Calculated properties

| Formula | Space group | System | Method | Result |
|---|---|---|---|---|
| ZnWF6 | R-3 | - | PBEsol | lowest optical phonon at the zone centre (negative if imaginary) 110.0 cm⁻¹ |
| SbSc2Se | P4/mmm, No. 123 | keeping the In2SbSe lattice | PBEsol | lowest optical phonon at the zone centre (negative if imaginary) 46.10 cm⁻¹ |
| fluorite-type Al2Pt | Fm-3m, No. 225 | -3.6% [001] uniaxial strain, lateral dimensions fixed | HSE12s | lowest optical phonon at the zone centre (negative if imaginary) 253.2 cm⁻¹ |
| InAlWO6 | P-31c | +3% biaxial strain in the (0001) plane, other dimensions held | r²SCAN | lowest optical phonon at the zone centre (negative if imaginary) 90.55 cm⁻¹; mean electronic relative permittivity 4.728; long-wavelength refractive index (mean over directions) 2.174; birefringence (extraordinary less ordinary index) -0.136 |
| InAlTe3 | R32 | - | PET-OMAD-S (machine-learned potential) | lowest optical phonon at the zone centre (negative if imaginary) 38.35 cm⁻¹ |
| hexagonal BaI2 | - | - | r²SCAN | lowest optical phonon at the zone centre (negative if imaginary) 31.50 cm⁻¹; mean electronic relative permittivity 4.050; long-wavelength refractive index (mean over directions) 2.013; birefringence (extraordinary less ordinary index) -0.029 |
| CsF2O2 | C2/m, No. 12 | - | PBEsol | lowest optical phonon at the zone centre (negative if imaginary) -43.31 cm⁻¹ |
| AsCuGa2S2 | I-4m2, No. 119 | uniaxial strain ε = +1% along [100] | PET-MAD-S 1.6+D3(BJ) (machine-learned potential) | lowest optical phonon at the zone centre (negative if imaginary) 71.67 cm⁻¹ |
| intermetallic RhAl3 | Pm-3n, No. 223 | - | SOGGA11 | lowest optical phonon at the zone centre (negative if imaginary) 92.59 cm⁻¹ |
| K3Ta2BiO9 | P-3m1 | +0.75% biaxial strain in the (0001) plane | r²SCAN | lowest optical phonon at the zone centre (negative if imaginary) 130.9 cm⁻¹ |
| B4BiPSb2 | R3m, No. 160 | - | HSE06 | lowest optical phonon at the zone centre (negative if imaginary) 69.20 cm⁻¹ |
| TaWSi2C4 | P3m1 | - | HSE06 | lowest optical phonon at the zone centre (negative if imaginary) 76.66 cm⁻¹ |